Calculated properties

With HSE06 on r2SCAN geometries, we obtain for a Ga atom (bonded to 4 O; 3.86 Å from the defect) at an O vacancy holding two H (charge +2; as one H on metal and a hydroxyl; the missing O was bonded to 2 In, 1 Ga and 1 Zn; nearest metals Ga at 1.7 Å, Zn at 2.0 Å, In at 2.6 Å, In at 2.9 Å and Ga at 3.1 Å) in InGaZnO4 in a low-density amorphous state at 5.53 g/cm³ (remark: such values missed their lab check; a learned potential made the glass) a quadrupole interaction constant C_Q of the ⁷¹Ga nucleus of -7.5 MHz.